First-principles data

Calculations on those unreacted O-H bonds that were held in place (3 per cell) around the step O-HfCl3* + HCOOH → O-HfCl2(O2CH)* + HCl (earlier: HfCl4 binds at O-H and loses Cl as HCl) on OH-terminated α-cristobalite SiO2(101) with 4.9 single Si-OH groups per nm² (cell covering 1.6 square nanometres) with finite-field PBEsol (remark: not checked against measurements; another conformer than in r2SCAN+rVV10; each bond is taken as a local mode) yield a total IR intensity of their stretching modes before the reaction step (electric field normal to the surface) of 30 km/mol.

Calculations on a free-standing (111) film of 5 cation layers cut from non-polar orthorhombic (Pbcn) HfO2 (indexed on a 4.9 × 5.7 × 5.2 Å cell, with 4 H2O taken up on each face per 48 Å² cell) with LDA on r²SCAN+rVV10 geometries (remark: the same calculation in r2SCAN+rVV10 missed its lab check; the bare film is only metastable) yield a total-energy change on adsorption per H2O added to the pristine slab (negative if stabilizing) of -1.718 eV.

With DFT-r2SCAN, we obtain for Cd on Zn's site at the threading screw (c-type) dislocation in ZnO [P63mc] (Burgers vector [0001], line along [0001], lowest core structure found, one defect per 10.4 Å of line) (remark: this method missed its lab check in Si) a binding energy to the dislocation (positive = attractive) at a Fermi level 0.1 eV above the VBM of 1.14 eV and a binding energy to the dislocation (positive = attractive) at a Fermi level 1.17 eV above the VBM of 1.14 eV.

Calculations on the reaction Ir(C2H4)2(Cp)* → Ir(C2H4)2* + (Cp)* on Ir(111) precovered with 5.6 CO per nm² (1.61 nm² cell) with rev-vdW-DF2 (remark: this method missed its lab check on clean surfaces' barriers; DFT didn't follow the whole path) yield a reaction barrier measured from the adsorbed reactant of 0.78 eV.

With PBEsol + non-self-consistent spin-orbit coupling on rescaled r²SCAN geometries, we obtain for an unsupported (100) film with a thickness of 0.44 nm, made of tantalum(III) nitride (TaN) [Fm-3m] (2-atomic-layer-thick film) a density of states at the Fermi level of 0.555 states/(eV atom).

With DFT-PBEsol, we obtain for the band of the O-H stretch of OH bonded to two Al (the higher in wavenumber of 2 such; 3 modes per cell) at the reacting site before the step Ru(chd)(CO)3 → Ru(chd)(CO)2* + CO (chd = 1,3-cyclohexadiene) on hydroxylated alpha-Al2O3 (0001) carrying 15.3 × 10¹⁴ bridging OH/cm² (cell covering 1.4 square nanometres) an average bond length for the stretching mode of 0.968 angstrom.

Calculations on the reaction CH3OH* + Cl* → CH3O* + HCl* on Mo(110) precovered with 5.3 Cl per nm² (1.12 nm² cell) with RPBE//rev-vdW-DF2 (remark: an adsorbed state may be short-lived; the layer rearranges into a higher form than its reference, and a lower one may exist) yield a transition-state energy relative to the separately adsorbed products of 0.19 eV.

Calculations on Ge migration by the vacancy mechanism in MoN [Pnma] (on Mo's site, paired with a vacancy of Mo, axes b < c < a, rich limits set by the pure elements or spontaneous vacancies, ignoring other compounds) with RPBE on r²SCAN geometries (remark: the same calculation in r2SCAN missed its lab check; the perfect host can distort, which makes this less sure; a structure wasn't relaxed in its final electronic state; diffusion in real samples may be far faster) yield an activation energy of diffusion with equilibrium vacancies, Mo-rich of 2.34 eV and an activation energy of diffusion with equilibrium vacancies, N-rich of 1.90 eV.

Calculations on one impact of a neutral 25 eV Ar atom on AlN(0001) surface with NH2 on 75 % of the outermost Al atoms and NH3 on the remaining 25 % (normal incidence, aim point 0.1 Å from the highest-lying Al, line–atom distances 0.75 Å (H, 0.6 Å above top) and 0.90 Å (H, 0.5 Å above top), 0 K slab) with r²SCAN molecular dynamics (remark: the total energy wasn't well conserved; one trajectory, not a mean) yield a kinetic energy of the remaining atoms at the end of the simulation (277 fs) of 7.10 eV, an end-of-run PE gain (after 277 fs) of 7.97 eV and a dissipated energy E_diss from damping that mimics the surrounding solid (end of run, 277 fs) of 7.41 eV.

Calculations on an O atom (neighbours Ga at 1.84 Å (which has 4 O), Ga at 1.84 Å (4 O), Zn at 1.99 Å (4 O)) in a-InGaZnO (In:Ga:Zn = 1:3:2) (defect-free, melt-quenched sample 8, broadened by 1 eV, energy scale aligned to the experimental peak of ZnO) with LAK with a full core hole on r²SCAN geometries (remark: not checked against measurements; a learned potential made the glass) yield a σ_peak (O K-edge absorption, 1st of 3 peaks) of 1.05 Mb, a σ_abs at O K-edge peak 2 of 3 of 0.95 Mb and a maximum cross-section of the 3rd of 3 peaks in the O K-edge absorption spectrum of 0.36 Mb.

Calculations on AcBbA BcCaB-stacked bilayer Al2Te3 (α-In2Se3 structure) with the tetrahedral sides facing each other (stacking listed bottom to top, anions in uppercase) with r²SCAN+rVV10 (remark: not checked against measurements) yield a van der Waals gap (distance between facing atomic planes) of 3.604 angstrom, an electrostatic potential step Δφ across the slab (vacuum above minus below) of -12.0 mV, an ω_shear (rigid layers) of 11.0 cm⁻¹, a rigid-layer compressional mode frequency of 20.1 cm⁻¹, an average electrostatic potential at the top-layer atoms relative to the bottom-layer atoms of -15.4 mV and a Δn_e transferred from the lower to the upper layer of 0.53 ×10¹² cm⁻².

Calculations on an O vacancy in amorphous In-Nb oxide (In:Nb = 5:1) (Fermi level at the conduction band minimum, against ½O2) with HISS (remark: a learned potential made the glass; not checked against measurements; single trapped electrons weren't searched, and may be lower in hybrids; some of its traps are shallow in r2SCAN, and may ionise in a larger cell; at some sites another trap is over 1 eV lower) yield a formation energy standard deviation among defect sites, charge 0 of 0.75 eV.

Calculations on Si self-diffusion along the Σ5 (001) twist grain boundary in diamond-cubic Si (q = 0 e) with DFT-HSE06 (remark: not checked against measurements) yield a Si monovacancy formation energy of 1.64 eV and an energy required to form a Si self-interstitial of 2.51 eV.

With binary-encounter-Bethe (BEB) theory on Hartree-Fock orbitals with an ωB97M-V threshold, we obtain for gaseous Pt(CO)3(py) (name: tricarbonyl(pyridine)platinum) (remark: not checked against measurements) a Maxwellian electron-impact ionization rate coefficient at T_e = 2 eV of 8e-16 m³/s, a Maxwellian electron-impact ionization rate coefficient at T_e = 3 eV of 5.4e-15 m³/s, a Maxwellian electron-impact ionization rate coefficient at T_e = 5 eV of 3.2e-14 m³/s and a Maxwellian electron-impact ionization rate coefficient at T_e = 10 eV of 1.6e-13 m³/s.

With r²SCAN+rVV10//rev-vdW-DF2, we obtain for the reaction Rh(EtCp)(chd)* → Rh(chd)* + (EtCp)* on Rh(211) precovered with 7.9 NH per nm² (1.78 nm² cell, chd: 1,3-cyclohexadiene) (remark: the same calculation in rev-vdW-DF2 missed its lab check on clean surfaces' barriers; only an estimate, as no saddle converged; the slab's lower magnetic state isn't used; it binds differently on the clean surface; the clean surface's value is doubtful) a ΔΔE_TS (covered − clean, each vs. gas phase) of 4.07 eV.

With RPBE on rescaled r²SCAN geometries, we obtain for decohesion at a (0001) layer of cobalt atoms substituting for ruthenium in elemental ruthenium (Ru) [P6_3/mmc] (1 Co per 2 primitive in-plane unit cells (planar density 7.9 × 10¹⁴ cm⁻²), electrically neutral cell, fracture plane between layers initially 2.13 Å apart) (remark: not checked against measurements) a relaxed work of separation W_sep (both surfaces combined) of 4.57 J m⁻².

Calculations on the step along [-12-10] on the (10-10) surface of Co [P63/mmc] (unreconstructed, terrace ending in a close pair of planes, one layer high, from the vicinal (40-41) surface with terraces 15.8 Å wide, second lowest-energy edge termination in PBEsol, whose least coordinated atom is Co with 6 neighbours) with DFT-PBEsol (remark: such dipoles came out smaller than the few measured ones) yield an electric dipole moment of one repeat length of step (positive for work function change ΔΦ < 0) of 0.231 D.

Calculations on the gas-phase oxidative addition Ru(Me-amd)2(CO) + SiH2Cl2 → Ru(Me-amd)2(SiH2Cl)Cl(CO) (Me-amd: N,N'-dimethylacetamidinate) with r²SCAN-D4//ωB97X-D3(BJ) (remark: the same calculation in ωB97M-V missed its lab check on transition metals' reaction enthalpies; a species has a lower, rearranged form; the bond is only partly broken in the product) yield an enthalpy of reaction at 298 K of -57.4 kJ mol⁻¹.

Calculations on Mn replacing Te in α-tellurium(IV) oxide [P4_12_12] with DD-RSH-CAM yield a closest manganese–oxygen distance, charge state +3 of 1.84 angstrom, a distance of the Mn atom from the lattice site, charge +3 of 0.69 angstrom, a closest manganese–oxygen distance, charge state +2 of 1.80 angstrom, a distance of the Mn atom from the lattice site, charge +2 of 0.32 angstrom, a closest manganese–oxygen distance, charge state +1 of 1.74 angstrom and a distance of the Mn atom from the lattice site, charge +1 of 0.31 angstrom.

With LAK on r²SCAN geometries, we obtain for a Zn atom (bonded to 4 O; 3.84 Å from the defect) at an O vacancy (charge 0; the missing O was bonded to 1 In, 1 Ga and 2 Zn; nearest metals Ga at 1.6 Å, Zn at 1.7 Å, In at 2.1 Å, Zn at 2.6 Å and Ga at 3.3 Å) in a-InGaZnO (In:Ga:Zn = 1:1:4) (remark: such values missed their lab check; a learned potential made the glass) a C_Q(⁶⁷Zn) of -25.7 MHz.

With ωB97M-V/C-PCM//B3LYP-D4, we obtain for the H3PO4-promoted hydrolytic scission of the Si–O bond of SiF2-O in the cyclic cluster SiF2O(SiH2O) modelling strained SiO2, in water (3 extra explicit H2O, [etchant] = 1 M, associative pathway) (remark: this method missed its lab check; rough, as its top isn't a saddle) a ΔG‡ at 25 °C (maximum rise in G from the reactants or any prior minimum) of 29.3 kJ mol⁻¹ and a decadic logarithm of the Eyring–Polanyi rate per bond in s⁻¹ at 25 °C with etchant at 1 mol dm⁻³ of 7.7.

With B3LYP-D4/C-PCM, we obtain for the first intermediate in the aqueous oxidation of the Si-Si bond of SiH2(OH)-SiH3 (a cluster model of silicon) by H2O2 with HCl (3 further explicit waters, etchant at 1 mol/L, its parts already together, multistep oxidation; at this point: adduct) a Si(central)–Si(leaving) bond length of 2.353 angstrom.

With DFT-r2SCAN, we obtain for the Ga–B complex (Ga_Si–B_C) in 4H-carborundum [P6_3mc] (global-minimum configuration found for each charge state) (remark: not checked against measurements) an acceptor level (0/-1) above E_v of 0.72 eV, a rate of change with pressure of E_T − E_V for the (0/-1) level of 1 meV/GPa and a pressure coefficient of the energy separation from the (0/-1) level up to the CBM of 1 meV/GPa.

Calculations on the reaction Ni(CH2CHCH2)(Cp)* → Ni(CH2CHCH)(Cp)* + H* on Al-terminated NiAl(100) with harmonic transition-state theory on RPBE//rev-vdW-DF2 (remark: the barrier may be too low, as DFT didn't follow the whole path) yield a lg(k_fwd/s⁻¹) at 200 °C of 6.1, a lg(k_fwd/s⁻¹) at 300 °C of 7.2, a lg(k_fwd/s⁻¹) at 400 °C of 8.0, a log10 of the reverse reaction rate per site in s⁻¹ at unit coverages and 300 °C of 4.1 and a common logarithm of the reaction probability per molecule striking the surface from the gas at 300 °C of 0.0.